Simulation summary

PW6B95-D3(BJ)//ωB97X-D3(BJ) predicts that the TiCl4···HN(CH3)2 reactant complex on the gas-phase protonolysis pathway to Ti(N(CH3)2)Cl3 + HCl (in the singlet electronic state) (remark: not checked against measurements) has an enthalpy at 298 K with respect to the infinitely separated reactants of -78.9 kJ/mol.

PBE0-D3(BJ)//ωB97X-D3(BJ) predicts that the product complex of the gas-phase abstraction TiCpCl3 + H → TiCpCl2 + HCl (doublet) (remark: not checked against measurements) has an enthalpy at 298 K with respect to the infinitely separated reactants of -110.3 kJ/mol.

r2SCAN-D4//ωB97X-D3(BJ) predicts that the reactant complex (RC) for MoOF4 + Si(CH3)(OSiH3)3 → MoO(CH3)F3 + SiF(OSiH3)3 in the gas phase (singlet; second reactant: a molecular model of a methyl; surface modeled: a low-k organosilicate) (remark: not checked against measurements) has an enthalpy at 298 K with respect to the infinitely separated reactants of -54.3 kJ/mol.

r2SCAN-D4//ωB97X-D3(BJ) gives the gas-phase adduct of AlH(CH3)2 with SiH2Cl2 preceding the silylation step that forms AlH(SiHCl2)(CH3) and CH4 (in the singlet electronic state) (remark: not checked against measurements) an enthalpy at 298 K with respect to the infinitely separated reactants of -33.2 kJ/mol.

PW6B95-D3(BJ)//ωB97X-D3(BJ) gives an intermediate of the gas-phase abstraction NiCl2 + SiH3 → NiCl + SiH3Cl (doublet, with both the old and the new bonds) (remark: not checked against measurements) an enthalpy at 298 K with respect to the infinitely separated reactants of -196.3 kJ/mol.

PBE0-D3(BJ)//ωB97X-D3(BJ) gives the gas-phase Hf(CH3O)4 + AlH3 ligand-exchange product complex before dissociation into HfH(CH3O)3 and AlH2(CH3O) (in the singlet electronic state) (remark: not checked against measurements) an enthalpy at 298 K with respect to the infinitely separated reactants of -171.8 kJ/mol.

ωB97M-V//ωB97X-D3(BJ) predicts that an intermediate of the gas-phase ligand exchange InCp + AlCl3 → InCl + AlCpCl2 (singlet, with both the old and the new bonds) (remark: not checked against measurements) has an enthalpy at 298 K with respect to the infinitely separated reactants of -85.7 kJ/mol.

ωB97M-V//ωB97X-D3(BJ) gives the reactant complex of the gas-phase silylation NiCl2 + SiH4 → Ni(SiH3)Cl + HCl (triplet) (remark: not checked against measurements) an enthalpy at 298 K with respect to the infinitely separated reactants of -25.4 kJ/mol.

ωB97M-V//ωB97X-D3(BJ) gives the reactant-side complex on the gas-phase pathway from HfI4 + Si(OH)(OSiH3)3 to Hf(OSi(OSiH3)3)I3 + HI (singlet; second reactant: a molecular model of a lone silanol; surface modeled: silica) (remark: not checked against measurements) an enthalpy at 298 K with respect to the infinitely separated reactants of -90.0 kJ/mol.

PBE0-D3(BJ)//ωB97X-D3(BJ) predicts that the gas-phase Rh(CH2CHCH2)3 + SiH2I2 ligand-exchange product complex before dissociation into Rh(CH2CHCH2)2I and SiH2ICH2CHCH2 (in the singlet electronic state) (remark: not checked against measurements) has an enthalpy at 298 K with respect to the infinitely separated reactants of -62.7 kJ/mol.

ωB97M-V//ωB97X-D3(BJ) gives the reactant complex of the gas-phase reaction CH3C(O)OH + Si(OH)3(Si(OH)3) → SiH(OH)3 + Si(OH)3(OC(O)(CH3)) (singlet; second reactant: a molecular model of an oxygen vacancy, which is an Si-Si bond; surface modeled: silica) (remark: not checked against measurements) an enthalpy at 298 K with respect to the infinitely separated reactants of -55.4 kJ/mol.

PW6B95-D3(BJ)//ωB97X-D3(BJ) predicts that the gas-phase NbCl5···AlH(CH3)2 adduct formed prior to ligand exchange to NbHCl4 and Al(CH3)2Cl (in the singlet electronic state) (remark: not checked against measurements) has an enthalpy at 298 K with respect to the infinitely separated reactants of -80.5 kJ/mol.

PBE0-D3(BJ)//ωB97X-D3(BJ) predicts that the reactant complex of the gas-phase reaction Ru(tmm)(CO)2 + SiH(OSiH3)3 → RuH(Si(OSiH3)3)(tmm)(CO)2 (singlet; second reactant: a molecular model of a hydride; surface modeled: silica; tmm: trimethylenemethane) (remark: not checked against measurements) has an enthalpy at 298 K with respect to the infinitely separated reactants of -128.0 kJ/mol.

r2SCAN-D4//ωB97X-D3(BJ) predicts that the gas-phase SiHCl3 + AlI3 ligand-exchange product complex before dissociation into SiCl3I and AlHI2 (in the singlet electronic state) (remark: not checked against measurements) has an enthalpy at 298 K with respect to the infinitely separated reactants of 83.7 kJ/mol.

ωB97M-V//ωB97X-D3(BJ) gives the pre-reaction complex of the gas-phase ligand exchange PtCl2(CO)2 + SiH3N(CH3)2 → Pt(N(CH3)2)Cl(CO)2 + SiH3Cl (in the singlet electronic state) (remark: not checked against measurements) an enthalpy at 298 K with respect to the infinitely separated reactants of -29.5 kJ/mol.

r2SCAN-D4//ωB97X-D3(BJ) predicts that an intermediate of the gas-phase ligand exchange BBr3 + BH3 → BHBr2 + BH2Br (singlet, with both the old and the new bonds) (remark: not checked against measurements) has an enthalpy at 298 K with respect to the infinitely separated reactants of -60.5 kJ/mol.

r2SCAN-D4//ωB97X-D3(BJ) predicts that the reactant complex of the gas-phase oxidative addition CuCp + NH3 → CuH(NH2)Cp (in the singlet electronic state) (remark: not checked against measurements) has an enthalpy at 298 K with respect to the infinitely separated reactants of -152.9 kJ/mol.

r2SCAN-D4//ωB97X-D3(BJ) gives the reactant complex of the gas-phase protolysis MoO2Br2 + (CH3)2NNH2 → MoO2(CH3N(CH3)NH)Br + HBr (singlet) (remark: not checked against measurements) an enthalpy at 298 K with respect to the infinitely separated reactants of -82.0 kJ/mol.

PBE0-D3(BJ)//ωB97X-D3(BJ) predicts that the encounter complex in the gas-phase protolytic reaction of AlCl3 with HCOOH yielding Al(HCOO)Cl2 and HCl (in the singlet electronic state) (remark: not checked against measurements) has an enthalpy at 298 K with respect to the infinitely separated reactants of -137.3 kJ/mol.

ωB97M-V//ωB97X-D3(BJ) predicts that the reactant complex of the gas-phase reaction CoCp(CO) + B(OH)(OSiH3)2 → CoH(OB(OSiH3)2)Cp(CO) (triplet; second reactant: a molecular model of boron's hydroxyl; surface modeled: silica) (remark: not checked against measurements) has an enthalpy at 298 K with respect to the infinitely separated reactants of -42.9 kJ/mol.

PW6B95-D3(BJ)//ωB97X-D3(BJ) predicts that the reactant complex of the gas-phase abstraction Ru(CH2CHCHCH2)(PhEt) + H → Ru(cyclo[C(CH2CH2)CHCHCHCHCH])(CH2CHCHCH2) + H2 (doublet; PhEt: ethylbenzene) (remark: not checked against measurements) has an enthalpy at 298 K with respect to the infinitely separated reactants of -79.0 kJ/mol.

PW6B95-D3(BJ)//ωB97X-D3(BJ) predicts that an intermediate of the gas-phase silylation Pt(acac)2 + SiH4 → Pt(SiH3)(acac) + Hacac (singlet, whose only reacting bonds are the old Pt-O and the new Pt-Si; Hacac: acetylacetone (enol), acac: acetylacetonate) (remark: not checked against measurements; a run didn't converge) has an enthalpy at 298 K with respect to the infinitely separated reactants of -22.6 kJ/mol.

r2SCAN-D4//ωB97X-D3(BJ) gives the reactant complex for MoCl5 + cyclo[OSiH2OSiH2OSiH2] → Mo(OSiH2OSiH2OSiH2Cl)Cl4 in the gas phase (doublet; second reactant: a molecular model of a siloxane ring of three Si; surface modeled: silica) (remark: not checked against measurements) an enthalpy at 298 K with respect to the infinitely separated reactants of -35.3 kJ/mol.

ωB97M-V//ωB97X-D3(BJ) gives the reactant complex of the gas-phase abstraction Ni(dmap)2 + H → Ni(CH3N(CH2)CH2CH(CH3)O)(dmap) + H2 (doublet; dmap: 1-dimethylamino-2-propoxide) (remark: not checked against measurements) an enthalpy at 298 K with respect to the infinitely separated reactants of -80.5 kJ/mol.

PW6B95-D3(BJ)//ωB97X-D3(BJ) gives the product complex of the gas-phase reaction Ru(C2H5)Cp(CO)2 + Si(O)(OSiH3)3 → Ru(C2H4)Cp(CO)2 + Si(OH)(OSiH3)3 (doublet; second reactant: a molecular model of a non-bridging oxygen, which is an Si-O radical; surface modeled: silica) (remark: not checked against measurements) an enthalpy at 298 K with respect to the infinitely separated reactants of -159.3 kJ/mol.

ωB97M-V//ωB97X-D3(BJ) (ωB97X-V for some structures) gives the complex formed between Ru(C6H6) and Si(NH2)4 prior to their gas-phase reaction to RuH(NHSi(NH2)3)(C6H6) (triplet; second reactant: a molecular model of an amino group; surface modeled: silicon nitride) (remark: not checked against measurements) an enthalpy at 298 K with respect to the infinitely separated reactants of -107.3 kJ/mol.

ωB97M-V//ωB97X-D3(BJ) predicts that the product complex of the gas-phase ligand exchange Cu(iPr-amd) + AlH3 → CuH + AlH2(iPr-amd) (singlet; iPr-amd: N,N'-diisopropylacetamidinate) (remark: not checked against measurements) has an enthalpy at 298 K with respect to the infinitely separated reactants of -273.0 kJ/mol.

r2SCAN-D4//ωB97X-D3(BJ) gives the gas-phase WO2Cl2···BH3 adduct formed prior to ligand exchange to WH(O)2Cl and BH2Cl (in the singlet electronic state) (remark: not checked against measurements) an enthalpy at 298 K with respect to the infinitely separated reactants of -102.8 kJ/mol.

ωB97M-V//ωB97X-D3(BJ) gives the reactant complex for WCl5 + cyclo[CH2SiH2CH2SiH2] → W(CH2SiH2CH2SiH2Cl)Cl4 in the gas phase (doublet; second reactant: a molecular model of a carbosilane ring of two Si; surface modeled: a low-k organosilicate) (remark: not checked against measurements; strong spin-orbit coupling is left out) an enthalpy at 298 K with respect to the infinitely separated reactants of -31.8 kJ/mol.

ωB97M-V//ωB97X-D3(BJ) gives the gas-phase SnCl4 + Al(CH3)3 ligand-exchange product complex before dissociation into Sn(CH3)Cl3 and Al(CH3)2Cl (in the singlet electronic state) (remark: not checked against measurements) an enthalpy at 298 K with respect to the infinitely separated reactants of -157.4 kJ/mol.

r2SCAN-D4//ωB97X-D3(BJ) gives the product complex of the gas-phase ligand exchange Ni(acac)2 + AlCl3 → Ni(acac)Cl + Al(acac)Cl2 (triplet; acac: acetylacetonate) (remark: not checked against measurements; a ground state's spin is unsure) an enthalpy at 298 K with respect to the infinitely separated reactants of -190.6 kJ/mol.

PW6B95-D3(BJ)//ωB97X-D3(BJ) predicts that the reactant complex of the gas-phase reaction Al(CH3CH(CH3)O)(CH3)2 + Si(OH)(OSiH3)3 → Al(CH3)2(OH) + Si(OSiH3)3(OCH(CH3)2) (singlet; second reactant: a molecular model of a lone silanol; surface modeled: silica) (remark: not checked against measurements) has an enthalpy at 298 K with respect to the infinitely separated reactants of -103.7 kJ/mol.